Calculated properties

According to DFT-HSE06, an isolated sheet of bismuth tellurium iodide (at an in-plane biaxial strain of +0.75%) has a theoretical largest energy gap near the Fermi level of 2.018 eV and a theoretical HOMO-LUMO energy gap ΔE_HL of 2.018 eV.
According to DFT-PBE, the (001) surface of NaH (space group Fm-3m) (12.0 Å film) has a valence band maximum below the vacuum level of 4.18 eV.
According to DFT-PBEsol, a v_{Pt}× center (site 1 of 2) in orthorhombic TiPt3 (space group Cmmm, orthorhombic) (biaxially strained by -0.5% in the (110) plane, cell of 32 atoms) has a N(E) within ~0.4 eV of E_F of 0.525 states/eV per atom.
At the DFT-r2SCAN level, Se substituting for S in pyrite-type RuS2 (space group Pa-3) (1 in 32) shows a lattice parameter along the a axis of 5.643 Å, an average bond length at the dopant site (4 nearest neighbors) of 2.379 Å and a relative change in volume per atom of 0.549 %.
At the DFT-PBEsol level, a (100)-oriented tetragonal germanium oxide surface (space group P43212, tetragonal) (7.5 Å slab) shows a mean NN distance of 1.765 Å, a slab thickness between the outermost nuclei of 4.925 Å and a shortest nearest-neighbor distance of 1.755 Å.
According to DFT-PBEsol, La2SO6 (space group C2/c) has a volume of 13.5 Å^3/atom.
At the PET-OMAD-S (machine-learned potential) level, orthorhombic TaWCN (space group Pmm2, orthorhombic) shows a bulk modulus B_0 of 343 GPa.
According to DFT-PBEsol, a neutral Hf vacancy in Hf2S (space group P63/mmc) (24-atom cell) has a N(E) within ~0.4 eV of E_F of 0.522 states/eV per atom.